DFT results

Q: What does HSE06 on r²SCAN geometries give for a Zn atom (bonded to 4 O at 1.87 to 2.13 Å) in underdense amorphous InGaZnO$_{4}$ of density 5.24 g/cm³ (quenched sample no. 7, free of defects) (remark: such values missed their lab check; a learned potential made the glass; the sign means little, as η is near 1)?
A: The ⁶⁷Zn NQCC (C_Q) is -29.2 MHz.

Task: estimate the r²SCAN + T-matrix and Boltzmann transport result for a titanium substitutional on indium (TiIn) in zinc-blende InP [F$\bar{4}$3m, no. 216] (q = +1, defect density 1×10²⁰ cm⁻³, without phonon-carrier scattering) (remark: this method missed its lab check on dopants that give free carriers; the defect's scattering is probably a little low).
Answer: average defect scattering rate of 0.5 THz phonons from the force-constant difference alone 0.039 ns⁻¹, average defect scattering rate of 1 THz phonons from the force-constant difference alone 1.0 ns⁻¹, average defect scattering rate of 1.5 THz phonons from the force-constant difference alone 9.1 ns⁻¹, average defect scattering rate of 2 THz phonons from the force-constant difference alone 30 ns⁻¹ and average defect scattering rate of 3 THz phonons from the force-constant difference alone 28 ns⁻¹

Q: What does PBE0-D3(BJ)//ωB97X-D3(BJ) give for the gas-phase dissociation AlMe3(PMe3) → AlMe2(PMe3) + CH3 (remark: not checked against measurements)?
A: The dissociation energy at 0 K is 3.40 eV.

Q: What does ωB97M-V/SMD//B3LYP-D4 give for the aqueous cleavage of the Si-O bond of Si(OH)-O at a corner of the prism Si6O9, on the edge between its two triangles, whose other corners bear H (a cluster model of SiO2) by HF with H3O⁺ (3 further explicit waters, etchant at 1 mol/L, its parts already together, associative path) (remark: this method missed its lab check)?
A: The Gibbs free energy of the reactant complex relative to the separated reactants at 25 °C is 31.3 kJ mol⁻¹, the Gibbs free energy difference ΔG at 25 °C of transition state 1 (Si-F formation accompanied by H transfer) with respect to the sum of the isolated reactants is 61.4 kJ mol⁻¹, the ΔG(INT) vs. separated reactants (adduct, 25 °C) is 52.3 kJ mol⁻¹, the Gibbs free energy of TS2 (Si–O bond cleavage with H transfer) relative to the separated reactants at 25 °C is 69.2 kJ mol⁻¹ and the relative Gibbs energy of the post-reaction complex (25 °C, separated reactants as zero) is 19.6 kJ mol⁻¹.

Q: What does harmonic transition-state theory on RPBE//rev-vdW-DF2 give for CHCCHC(ads) → CHCCH(ads) + C(ads) on Ir(111)?
A: The lg(k$_{fwd}$/s⁻¹) at 200 °C is -3.1, the lg(k$_{fwd}$/s⁻¹) at 300 °C is -0.2, the lg(k$_{fwd}$/s⁻¹) at 400 °C is 1.8 and the log10 of the backward rate constant in site⁻¹ s⁻¹ at 300 °C and unit coverages is 0.8.

Task: estimate the PBE0-D3(BJ) on r²SCAN+rVV10 geometries result for the reaction Al-O + HF → Al-F + H-O of one molecule with one Al-O bond in Al$_{2}$O$_{3}$ in the amorphous state (one scissile bond of 1.88 Å selected for a low-lying transition state, with 5 O around the target Al and 3 Al around the leaving O, whose other bonds are at 94° and 131° to it) (remark: the same calculation in r2SCAN+rVV10 missed its lab check on reaction energies; a learned potential made the glass; other bonds change too; the search is unsure in glasses with a metal).
Answer: energy change on reaction, starting from the free gas and the gas-free glass (negative when favoured) -0.88 eV

Q: What does r2SCAN give for a Ga atom (bonded to 6 O; 2.42 Å from the defect) at interstitial H (charge -1; as a hydroxyl; nearest metals Ga at 2.4 Å, In at 2.4 Å, Zn at 2.5 Å, Zn at 2.7 Å and In at 3.1 Å) in amorphous 2:2:1 indium-gallium-zinc oxide (remark: not checked against measurements; a learned potential made the glass; metals trap two of the electrons, and in HSE06 such forms are almost never as stable as charge +1; includes a lasting rearrangement of the glass; without the cell's charged background, about 0.2 eV higher per unit of positive charge; with the core hole its sign may differ)?
A: The Ga 1s BE shift (initial state only) vs. mean Ga BE of the defect-free film is -0.30 eV and the initial-state Ga 1s core-level binding energy shift relative to the same atom in the defect-free structure is 0.02 eV.

Task: estimate the r2SCAN result for the oxygen–vacancy complex (OC–VSi) in 4H-SiC (most favourable atomic arrangement for each defect charge) (remark: not checked against measurements).
Answer: defect relaxation volume for q = 0 -0.7 Å3, biaxial strain coefficient of the formation energy, (001) plane, tensile strain positive, charge state q = 0 -20 meV/%, rate of change of the formation energy with uniaxial-stress tensile strain along [100], q = 0, lowest value over orientations -34 meV/% and maximum ∂E$_{form}$/∂ε over orientations, uniaxial tension along [100] with lateral relaxation, charge state 0 44 meV/%

Task: estimate the HSE06-D3(BJ)//r²SCAN+rVV10 result for a neutral Sn atom on Si's site in H-terminated Si(110) (simulation cell of area 1.25 nm²) (remark: r2SCAN+rVV10 missed its lab check).
Answer: segregation energy from the sixth atomic layer to the top atomic layer (negative if favourable) 0.09 eV, segregation energy from the sixth atomic layer to the second atomic layer (negative if favourable) -0.08 eV, segregation energy from the sixth atomic layer to the third atomic layer (negative if favourable) -0.02 eV and segregation energy from the sixth atomic layer to the fourth atomic layer (negative if favourable) -0.02 eV

Task: estimate the ωB97M-V//ωB97X-D3(BJ) result for gaseous Ru(Me-amd)(CO)⁺ (triplet, cation of: carbonyl(N,N'-dimethylacetamidinato)ruthenium).
Answer: singlet energy relative to the triplet (without ZPE) 0.15 eV

Task: estimate the r²SCAN on HSE06 geometries result for a scandium substitutional on hafnium (ScHf) in monoclinic HfO$_{2}$ [P2$_{1}$/c, no. 14] (charge 0, spin 1/2, about C1 symmetry, nucleus: Sc with 7 O at 2.05 to 2.33 Å, part of the defect, 2.19 Å from the atom with the most spin) (remark: a lower, rearranged state exists).
Answer: Voronoi spin population of the atom -0.011 electrons

Task: estimate the PBEsol + Boltzmann transport with a constant relaxation time result for hexagonal CuScSi [P$\bar{6}$2m, no. 189] (structure optimized with r2SCAN) (remark: the same calculation in r2SCAN missed its lab check on Hall coefficients for a constant mean free path; so anisotropic that a polycrystal's value can lie far from the mean).
Answer: ordinary Hall effect (OHE) coefficient in a weak a-axis magnetic field at 295 K (negative for electrons) -6.32 ×10⁻¹⁰ m³/C, low-field ordinary Hall coefficient R$_{H}$ at 295 K for B ∥ c 24.5 ×10⁻¹⁰ m³/C and directionally averaged low-field Hall coefficient R$_{0}$ at T = 295 K 3.94 ×10⁻¹⁰ m³/C

Task: estimate the ωB97M-V//r²SCAN+rVV10 result for the reaction Hf(NMe2)4 → HfC4H12N2* + C2H6N* + C2H6N* (Hf(NMe2)4 = tetrakis(dimethylamido)hafnium) at a full inhibitor layer of butanethiol (bound by BuSH → C4H9S* + H*; 0.7 per nm²) on dried amorphous SiO$_{2}$ with 1.4 × 10¹⁴ free OH/cm² and strained, exposed surface Si (supercell area of 1.45 nm²) (remark: not checked against measurements; an unconfirmed saddle; one patch of a glass that a learned potential made; the slab has a lower form).
Answer: saddle-point energy relative to the isolated reactants -1.39 eV and E$_{TS}$ − E$_{IS}$, with the adsorbed state as initial state (IS) 0.87 eV

Task: estimate the r²SCAN-D4//ωB97X-D3(BJ) result for gas-phase negative ion formation via e⁻ + MoCl(CO)2 → Mo(CO)2⁻ + Cl (remark: not checked against measurements; a ground state's spin is unsure).
Answer: 0 K thermochemical limit for the reaction 2.93 eV

Task: estimate the DD-PBE0 on HSE06 geometries result for a manganese substitutional on silicon (MnSi) in β-Si$_{3}$N$_{4}$ (charge state -1, S = 2, approximately Cs symmetry).
Answer: integrated spin density summed over all Mn sites 3.65 electrons, integrated spin density summed over all N sites 0.24 electrons and integrated spin density summed over all Si sites 0.11 electrons

Task: estimate the r2SCAN result for an unsupported 1.08-nm-thick nanosheet with (010) faces, made of orthorhombic PtSi [Pnma, no. 62] (6-layer slab).
Answer: optimized spacing between layers 1 and 2, counted from the top surface 1.682 Å, optimized spacing between layers 2 and 3, counted from the top surface 1.809 Å and optimized spacing between layers 3 and 4, counted from the top surface 1.797 Å

Q: What does RPBE give for S interstitial at the asymmetric 70° (10 $\bar{6}$ $\bar{4}$ 1)/(8 $\bar{6}$ $\bar{2}$ $\bar{9}$) grain boundary in hcp Ru (ML-potential energy ranking 40 of 76 (1 = lowest energy), solute loading 0.99 atoms per nm²) (remark: not checked against measurements)?
A: The solute energy relative to that at its most favourable site in bulk Ru (negative values indicate a segregation tendency) is -0.92 eV.

Task: estimate the DD-PBE0 result for chlorine substituting for oxygen in amorphous indium gallium zinc oxide (In:Ga:Zn = 2:1:1) (Fermi level at E$_{c}$, reference states 1/2 Cl$_{2}$ and 1/2 O$_{2}$, first shell of the O site before defect formation: Ga 1.87 Å, Zn 2.00 Å, In 2.06 Å, Zn 2.09 Å) (remark: a learned potential made the glass; not checked against measurements; one site in one model; may include the glass's own relaxation).
Answer: charged-state formation energy (q = +1) 2.76 eV and charged-state formation energy (q = -1) 3.33 eV

Task: estimate the PBEsol result for Mn on Al's site at the 1/2⟨110⟩ edge dislocation in Al [Fm-3m] (Burgers vector 1/2⟨110⟩, line along ⟨112⟩, glide plane (111), one defect per 9.8 Å of line).
Answer: distance between Mn and its closest neighboring atom in the bulk 2.75 Å, q_Löwdin(Mn), bulk 0.56 e and local magnetic moment of Mn in the bulk host (Hirshfeld partitioning) 1.96 Bohr magnetons

Task: estimate the optB88-vdW//rev-vdW-DF2 result for the reaction HCN* → CN* + H* on Si-terminated tetragonal WSi2(112) (remark: the same calculation in rev-vdW-DF2 missed its lab check).
Answer: transition-state level on the energy profile, with the gas-phase reactant as zero -0.19 eV

Q: What does rev-vdW-DF2 give for CH$_{3}$NH$_{2}$* dissociation to CH$_{2}$NH$_{2}$* and H* on C54-phase TiSi$_{2}$(131) with mixed Si/Ti termination (indexed with a < b < c) (remark: not checked against measurements)?
A: The reaction energy with each species adsorbed separately is 0.38 eV.

Q: What does HISS + transition-state theory with r²SCAN prefactors give for H interstitial in 2:1:2 (In:Ga:Zn) amorphous In-Ga-Zn oxide (161-atom cell, configuration 1) (remark: a learned potential made the glass; the activation energy is too high, to judge by measurements)?
A: The log10 D (cm²/s) at 100 °C, q = +1 is -16.6, the log10 D (cm²/s) at 200 °C, q = +1 is -13.3, the log10 D (cm²/s) at 300 °C, q = +1 is -11.2 and the log10 D (cm²/s) at 400 °C, q = +1 is -9.7.

Task: estimate the r²SCAN+rVV10 result for polar orthorhombic HfO$_{2}$ (space group Pca2_1) with 12.5% of the cations replaced by Al and 12.5% by Ta (stress-free, one Hf$_{24}$Al$_{4}$Ta$_{4}$O$_{64}$ SQS, monodomain, 1 = long axis, 3 = polarization direction with fluorite as the nonpolar reference) (remark: not checked against measurements).
Answer: substrate-clamped piezoelectric response d33,f along c -7.02 pm/V

Task: estimate the r²SCAN + T-matrix and Boltzmann transport result for a vacancy on As's site in zinc-blende AlAs [F-43m] (charge +3, no free-carrier scattering, 1e20 defects/cm³) (remark: this method missed its lab check on dopants that give free carriers; the defect's scattering is probably a little low; a lower structure may have been missed; this charge state may not be the stable one).
Answer: thermal conductivity (lattice part, 200 K) 28.7 W/mK, thermal conductivity (lattice part, 400 K) 18.5 W/mK and thermal conductivity (lattice part, 600 K) 14.4 W/mK

Task: estimate the PBE0-D3(BJ)//ωB97X-D3(BJ) result for the gas-phase dissociative ionization e⁻ + YEtCl2 → YEtCl⁺ (rearranged) + Cl + 2 e⁻ (remark: not checked against measurements).
Answer: 0 K thermochemical limit for the reaction 11.16 eV

Task: estimate the PBE0-D3(BJ)/SMD//B3LYP-D4 result for the reaction of the HF$_{2}$⁻ anion with GeH(OH)$_{2}$–SiH$_{3}$ (model compound for SiGe) that cleaves the Ge–Si linkage in water (3 additional explicit water molecules, 1 M etchant, direct pathway without adduct formation) (remark: this method missed its lab check).
Answer: Gibbs free energy of the reactant complex relative to the separated reactants at 25 °C 15.3 kJ mol⁻¹, Gibbs energy of the first transition state relative to the separated reactants (Ge-F forms, Ge-Si breaks and 2 H transfers, 25 °C) 141.6 kJ/mol, relative Gibbs energy ΔG of the intermediate (bond cleaved, incoming group bound to the central atom, 25 °C, separated reactants as zero) 128.0 kJ mol⁻¹, Gibbs free energy change from the isolated reactants to the second transition state (involving 3 H transfers) at 25 °C 126.0 kJ mol⁻¹ and relative Gibbs energy of the post-reaction complex (25 °C, separated reactants as zero) -7.8 kJ mol⁻¹

Q: What does r²SCAN+rVV10 give for single Al atom on suspended single-layer 1H-WS$_{2}$ with one V_S in the top face (activated state for permeation through the membrane)?
A: The energy required to deform the sheet is 7.59 eV.

Task: estimate the LAK result for trigonal Cu$_{2}$YLiP$_{2}$ [P$\bar{3}$m1, no. 164] (structure optimized with r2SCAN).
Answer: Sharvin conductance per unit area through the (0001) plane 0.0765 ×10¹⁵ S/m², Sharvin conductance per unit area through the (10$\bar{1}$0) plane 0.0734 ×10¹⁵ S/m², Sharvin conductance per unit area through the (11$\bar{2}$0) plane 0.0727 ×10¹⁵ S/m² and Sharvin conductance per unit area through the (10$\bar{1}$1) plane 0.0728 ×10¹⁵ S/m²

Q: What does PBEsol ΔSCF on HSE06 geometries give for a Hf atom (bonded to 7 O at 2.04 to 2.38 Å; 2.9 Å from the defect's centre; 3.2 Å into the amorphous HfO2 from the interface) at an O vacancy (charge +2; 1.7 Å into the amorphous HfO2 from the interface) in a stack of amorphous Al$_{2}$O$_{3}$ capped with amorphous HfO$_{2}$ (remark: atoms' shifts narrowly missed their lab check; one small model of the interface; includes a wider rearrangement of the stack; the frozen core made Hf's shifts 21% too large in test molecules)?
A: The core-level shift (CLS) of Hf 4f from its mean binding energy inside the pristine (defect-free) amorphous HfO$_{2}$ is 0.63 eV, the ΔE$_{init}$(Hf 4f) relative to the mean binding energy inside defect-free a-HfO$_{2}$ is 0.63 eV and the Hf 4f final-state shift, referenced to the mean peak position in the interior of the pristine amorphous HfO$_{2}$ is 0.00 eV.

Q: What does rev-vdW-DF2 with HSE06 band edges give for Cu on Zr's site in monoclinic ZrO2 [P21/c] (with the pure elements as reservoirs) (remark: not checked against measurements)?
A: The defect formation energy with E$_{F}$ halfway between the VBM and CBM is 9.43 eV and the preferred defect charge q with the electron chemical potential at mid-gap is -2 e.

Task: estimate the r²SCAN-D4/SMD//B3LYP-D4 result for the aqueous cleavage of the Si-N bond of SiF3-N(SiH3)2 (a cluster model of silicon nitride) by water (helped by HF) (3 further explicit waters, etchant at 1 mol/L, associative path) (remark: this method missed its lab check; a structure keeps a stray imaginary mode).
Answer: free energy of adduct intermediate IM3 with respect to the isolated reactants at 25 °C -30.5 kJ mol⁻¹

Task: estimate the HSE06 result for the antimony–vacancy complex (SbSi–VSi) in Si-I (charge -2, spin 1/2, about D3d symmetry, nucleus: Si with 4 Si at 2.35 to 2.36 Å, 3.92 Å from the atom with the most spin, mean of 12 alike) (remark: probably depends on the cell's size; sensitive to the k-mesh; rough, as it's sensitive to the k-mesh; the isotropic part lacks core polarization).
Answer: eigenvalue of A(²⁹Si) closest to zero -6.32 MHz, ²⁹Si A-tensor principal component of second-largest magnitude -6.48 MHz and ²⁹Si A-tensor eigenvalue of greatest magnitude -7.67 MHz